[DFT-r2SCAN] TaPtS₂Se₂, Cl_Se center (next to 2 Pt and 1 Ta) in a sheet, 25% Cl substitution (remark: doubtful): electron work function = 5.45 eV
[r²SCAN+rVV10+SOC] tetragonal barium iridium germanide BaIr₄Ge₆ (001) (I4̄2m, No. 121), 4.5 Å thick film: electron work function = 4.93 eV